Calculated properties

optB88-vdW run on SnZr₂S₂Se₄ (C2, #5) finished: volume per atom = 26.0 A^3/atom
GGA-PBEsol run on ordered InP₀.₆₂₅Sb₀.₃₇₅ (Pm, #6) (remark: without LO-TO splitting) finished: highest optical phonon frequency at Γ = 318 1/cm